According to GGA-PBEsol, MnFeCo2Ni (Fmm2) (under biaxial strain of -1.2% in the (001) plane) has a volume of 10.5 Å³ per atom.